Calculated properties

| Compound | Space group | System | Method | Remark | Result | measured |
|---|---|---|---|---|---|---|
| trigonal Se | - | P = 1.5 GPa | PBE+D3(BJ) | - | a-axis lattice constant 3.948 Å; lattice constant c 5.150 Å; density 5.660 g/cm3; mean distance to the closest neighbouring atom 2.456 Å; shortest bond length from Se to its first coordination sphere 2.456 Å; maximum distance from Se to its first-shell neighbors 2.456 Å | Se (grey, P3121) at ambient pressure: density = 4.8 g/cm³ (298 K); Se (metallic, hexagonal A8, P3121) at ambient pressure: a = 4.364, c = 4.959 Å (298 K) |
| rhombohedral CsTlPb2F6 | R3 | +1% equibiaxial strain in (0001), other strain components zero | DFT-PBE | - | mean distance to the closest neighbouring atom 2.505 Å; shortest bond length from Cs to its first coordination sphere 3.083 Å; maximum distance from Cs to its first-shell neighbors 3.196 Å | - |
| TiSeTe | - | ultrathin sheet, uniaxial strain of +2% parallel to the shortest primitive vector | DFT-PBE | - | electronic density of states near the Fermi level (within about 0.2 eV) 0.406 states/eV per atom; strain energy E_s 1.917 meV atom⁻¹; σ_2D (uniaxial, tensile positive) 0.921 N/m | - |
| TiV2NbO8 | Pm | +2.25% shear strain between [010] and [100] | DFT-PBE | - | magnetization M 0.23 Bohr magnetons per atom | - |
| ScBiGa2O6 | R3 | - | DFT-PBE | - | min. optical phonon freq. at Γ (imag. as negative) 120.5 1/cm; mean high-frequency relative permittivity 5.555; directionally averaged long-wavelength refractive index 2.357; extraordinary minus ordinary refractive index -0.049 | - |
| tetragonal EuBi3 | P4/mmm | biaxial ε_∥ = +0.75%, (001) plane | AM05+U | - | electronic density of states near the Fermi level (within about 0.4 eV) 0.538 states/eV per atom; largest local spin magnetic moment μ_spin 6.767 μ_B | - |
| rutile MgF2 | P42/mnm | +1.6% uniaxial strain along [110], other dimensions held | PBEsol+D3 | - | calculated band gap 6.86 eV | unstrained MgF2 (P42/mnm): band gap = 12.0 eV |
| ErNbC2 | R-3m | - | DFT (r2SCAN) | - | V/N 12.8 Å³/atom | - |
| trigonal AlBAs2 | P-3m1 | - | PBE+D3(BJ) | - | V/N 17.5 Å³/atom | - |
| tetragonal K2ZrMoO6 | P4/mmm | - | revTPSS | - | calculated band gap 0.00 eV | - |
| MgCu2TiO4 | C2/m | +3% biaxial strain in the (100) plane | DFT-PBE | - | strain energy E_s 12.17 meV atom⁻¹; ⟨σ_∥⟩ (tension positive) 5.513 GPa | - |
| rhombohedral Bi7Sb | R3m | under uniaxial strain of +2% in the [0001] direction, other dimensions fixed | BLYP | doubtful: it relaxed to a cell whose proportions differ from the given one's by over 8% | calculated band gap 0.00 eV | - |
| YSc4GaN6 | Cmmm | +0.8% biaxial strain in the (010) plane | DFT-PBEsol | - | calculated band gap 0.15 eV | - |
| tetragonal WGe2 | I4/mmm | - | MACE-MPA-0 (machine-learned potential) | doubtful: it includes the strain energy of another functional's geometry | E_form 0.05 eV per atom | - |
| LaRhGe3 | I4mm | - | LAK | doubtful: it includes the strain energy of another functional's geometry | E_form -0.69 eV per atom | - |
| tetragonal Sr2ScBiO6 | P4/mmm | - | hybrid DFT (HSE06) | - | calculated band gap 0.89 eV | - |
| Pd2GeBi | Cm | - | DFT-PBEsol | - | electronic density of states near the Fermi level (within about 0.2 eV) 0.353 states/eV per atom | - |
| orthorhombic Pb2ZrSnO6 | Pmm2 | biaxial ε_∥ = +2.4%, (010) plane | GLLB-SC | - | calculated band gap 3.95 eV | - |
| double perovskite Ba2YbRuO6 | - | - | DFT-PBEsol | - | V/N 14.0 Å³/atom | - |
| gamma′-TiNi3 | - | - | PET-OMat-S (machine-learned potential) | without LO-TO splitting | highest Γ-point phonon frequency 271 1/cm | - |
| tetragonal Ba2ZrTiO6 | P4mm | P4mm before relaxation | PBE+U | - | calculated direct gap E_g,dir 2.678 eV | - |
| hexagonal WMoS2Se2 | P-6m2 | biaxial ε_∥ = -0.5%, (0001) plane | PBE+D3(BJ) | doubtful | ε(0) 13.3 | - |
| GaAs | - | +1.5% shear deformation between [110] and [001] | DFT-PBEsol | - | effective mass of electrons 0.03 m₀ | unstrained GaAs (F-43m): electron mass = 0.067 m_e (bulk) |
| orthorhombic LiS2O2Cl | Imm2 | - | PBEsol+D3 | - | V/N 19.8 Å³/atom | - |